Simulation summary

According to GGA-PBEsol, RbPbAs (P63mc, #186) has a Debye temperature from elastic constants of 149.4 K.